Computed values

[rVV10] ErOF in R-3m: largest spin moment on one atom = 2.899 μB
[rVV10] triclinic C₁₄H₁₆Cu₂N₈S₄ in P1̄, No. 2, at a pressure of 2 GPa: largest spin moment on one atom = 0.449 μB
[HSE06 hybrid DFT] trigonal Ti₃VSe₃Te₅ in P3m1, No. 156: largest spin moment on one atom = 1.446 μB
[DFT (PBEsol)] CdMoF6 in R-3, -1.6% biaxial strain in the (0001) plane: largest spin moment on one atom = 1.224 μB